First-principles data

An O atom (bonded to 1 In, 1 Ga and 1 Zn; to 2 Ga and 1 Zn without the defect; 3.05 Å from the defect) at an O vacancy holding one H (charge -1; as H on metal; the missing O was bonded to 1 In, 2 Ga and 1 Zn; nearest metals Ga at 1.8 Å, Ga at 2.1 Å, In at 2.3 Å, Zn at 2.4 Å and In at 3.7 Å) in amorphous form of InGaZnO4 was studied in LAK on r²SCAN geometries (remark: such values missed their lab check; a learned potential made the glass; metals trap two of the electrons, and in HSE06 such forms are almost never as stable as charge +1), where its ¹⁷O quadrupolar coupling constant C_Q equals -4.64 MHz.